DFT results

When an O atom (bonded to 2 In and 2 Ga at 1.91 to 2.42 Å) in InGaZnO4 (amorphous, quench rate = 3 K/ps) (sample 3, generated by quenching, no defect introduced) is calculated with r2SCAN with semicore states (remark: such values missed their lab check; a learned potential made the glass), the electric quadrupole coupling constant C_Q of the O-17 nucleus is -4.03 MHz.